First-principles data

compound & system & functional & remark & Cu 2p3/2 core-level binding energy (CLBE, Fermi-level reference, aligned to one measured peak) [eV] & Cu 2p3/2 binding energy shift relative to the substrate peak [eV] \\
\hline
clean Cu(100) & surface Cu atom (bonded to 8 Cu, and to Si of the adsorbate; level with the adsorbate-free surface's top heavy atom; one of 2 alike) beside reacted Si2Cl6 (split into Cl5Si2 (on Cu) and Cl (on Cu)), coverage 0.99 × 10¹⁴ cm⁻² & PBEsol ΔSCF on r²SCAN+rVV10 geometries & its lab check passed, but had no case like this; other products may be lower & 932.86 & 0.05 \\